Simulation summary

* thermal ALD of CuAl2 on Al/Cu-terminated θ-CuAl2(101) from Cu(hfac)2, then Al(CH3)2Cl, then H2, doses: 10 Pa for 2 s then 100 Pa for 10 s then 100 Pa for 10 s, with 5 s purges, hfac: hexafluoroacetylacetonate: a mean-field microkinetic model on RPBE//rev-vdW-DF2 (worse than guessing on published processes) (remark: this model missed its lab check; the precursor already loosens a ligand as it lands; the model has no sink for the precursor's carbon, so any that stays limits growth; some by-products' volatility is assumed; saturation is unsure, as dense layers rebuild the surface; no growth of CuAl2, with solid C favoured; that may be false, as this functional puts deposition too far uphill) net GPC (Al, 100 °C) 0.00 atoms/nm², net GPC (Cu, 100 °C) 0.00 atoms/nm², net GPC (Al, 200 °C) 0.00 atoms/nm², net GPC (Cu, 200 °C) 0.00 atoms/nm²
* thermal-mode ALD of IrAl, step 1 IrF$_6$, step 2 Al(CH$_3$)$_2$Cl, step 3 H$_2$, on the IrAl(110) growth surface with both Al and Ir in the terminating layer, doses: 10 Pa for 2 s then 100 Pa for 10 s then 100 Pa for 10 s, with 5 s purges: a mean-field microkinetic model on r2SCAN+rVV10//rev-vdW-DF2 (worse than guessing on published processes) (remark: this model missed its lab check; saturation is unsure, as dense layers rebuild the surface; self-limited growth, off the film's composition, with solid AlF3 favoured) net GPC (Al, 300 °C) 0.021 atoms/nm²
* thermal ALD of NiAl on Al-terminated NiAl(100) from Ni(dmap)2, then Al(C2H5)3, doses: 10 Pa for 2 s then 100 Pa for 10 s, with 5 s purges, dmap: 1-dimethylamino-2-propoxide: a mean-field microkinetic model on RPBE//rev-vdW-DF2 (worse than guessing on published processes) (remark: this model missed its lab check; growth from the precursor alone may be false; the precursor already loosens a ligand as it lands; the model has no sink for the precursor's carbon, so any that stays limits growth; saturation is unsure, as dense layers rebuild the surface; unlimited, CVD-like growth from an endless supply of gas, off the film's composition, with solid C favoured; the precursor alone deposits more if its residues can form a compound; not yet steady) net GPC (Al, 400 °C) 470 atoms/nm², net GPC (Ni, 400 °C) 12000 atoms/nm²
* thermal ALD of RhAl on Al/Rh-terminated RhAl(110) from Rh(Me-amd)(CO)2, then Al(CH3)2Cl, then H2, doses: 10 Pa for 2 s then 100 Pa for 10 s then 100 Pa for 10 s, with 5 s purges, Me-amd: N,N'-dimethylacetamidinate: a mean-field microkinetic model on RPBE//rev-vdW-DF2 (worse than guessing on published processes) (remark: this model missed its lab check; growth from the precursor alone may be false; the precursor already loosens a ligand as it lands; the model has no sink for the precursor's carbon, so any that stays limits growth; unlimited, CVD-like growth from an endless supply of gas, off the film's composition) net GPC (Al, 200 °C) 5.7 atoms/nm², net GPC (Rh, 200 °C) 590 atoms/nm²
* thermal ALD of Al3Ta on Al-terminated Al3Ta(110) from TaCp(CO)4, then AlH(CH3)2, doses: 10 Pa for 2 s then 100 Pa for 10 s, with 5 s purges: a mean-field microkinetic model on r2SCAN+rVV10//rev-vdW-DF2 (worse than guessing on published processes) (remark: this model missed its lab check; the model has no sink for the precursor's carbon, so any that stays limits growth; the cycles deposit an excess of the co-reactant's metal, with solid Al4C3 favoured; the co-reactant alone keeps depositing its own metal; not yet steady) net GPC (Al, 300 °C) 90 atoms/nm²
* ABC-type thermal ALD of Ni$_2$Al$_3$ (A = Ni(Me-amd)2, B = AlI$_3$, C = H$_2$) on Ni$_2$Al$_3$(10$\bar{1}$1) with Al termination, doses: 10 Pa for 2 s then 100 Pa for 10 s then 100 Pa for 10 s, with 5 s purges, Me-amd: N,N'-dimethylacetamidinate: a mean-field microkinetic model on RPBE//rev-vdW-DF2 (worse than guessing on published processes) (remark: this model missed its lab check; growth from the precursor alone may be false; the precursor already loosens a ligand as it lands; the model has no sink for the precursor's carbon, so any that stays limits growth; saturation is unsure, as dense layers rebuild the surface; no growth of Ni2Al3, with solid C favoured; that may be false, as this functional puts deposition too far uphill) net GPC (Al, 200 °C) 0.00 atoms/nm², net GPC (Ni, 200 °C) 0.00 atoms/nm², net GPC (Al, 300 °C) -0.012 atoms/nm², net GPC (Ni, 300 °C) -0.0079 atoms/nm², net GPC (Al, 400 °C) 0.10 atoms/nm², net GPC (Ni, 400 °C) 0.14 atoms/nm²
* thermal ALD of CuAl on Al/Cu-terminated η2-CuAl(001) (axes b < c < a) from Cu(hfac)(cod), then AlI3, then H2, doses: 10 Pa for 2 s then 100 Pa for 10 s then 100 Pa for 10 s, with 5 s purges, cod: 1,5-cyclooctadiene, hfac: hexafluoroacetylacetonate: a mean-field microkinetic model on rev-vdW-DF2 (worse than guessing on published processes) (remark: this model missed its lab check; the precursor already loosens a ligand as it lands; the model has no sink for the precursor's carbon, so any that stays limits growth; saturation is unsure, as dense layers rebuild the surface; no growth of CuAl, with solid Al2O3 favoured; that may be false, as this functional puts deposition too far uphill; not yet steady) net GPC (Al, 300 °C) -0.021 atoms/nm², net GPC (Cu, 300 °C) -0.018 atoms/nm²
* thermal ALD of RuAl on Al/Ru-terminated RuAl(110) from Ru(Me-amd)2(CO)2, then Al(CH3CH(CH2)CH3)3, doses: 10 Pa for 2 s then 100 Pa for 10 s, with 5 s purges, Me-amd: N,N'-dimethylacetamidinate: a mean-field microkinetic model on r2SCAN+rVV10//rev-vdW-DF2 (worse than guessing on published processes) (remark: this model missed its lab check; the precursor already loosens a ligand as it lands; the model has no sink for the precursor's carbon, so any that stays limits growth; the slab's lower magnetic state isn't used; no growth of RuAl, with solid C favoured; that may be false, as this functional puts deposition too far uphill) net GPC (Al, 400 °C) 0.047 atoms/nm², net GPC (Ru, 400 °C) 0.00 atoms/nm²
* thermal ALD of ZrAl3 on Al-terminated D023-ZrAl3(110) from ZrBr4, then Al(N(CH3)2)3, then H2, doses: 10 Pa for 2 s then 100 Pa for 10 s then 100 Pa for 10 s, with 5 s purges: a mean-field microkinetic model on optB88-vdW//rev-vdW-DF2 (worse than guessing on published processes) (remark: this model missed its lab check; saturation is unsure, as dense layers rebuild the surface; self-limited growth, with solid C favoured) net GPC (Al, 300 °C) 2.2 atoms/nm², net GPC (Zr, 300 °C) 0.75 atoms/nm²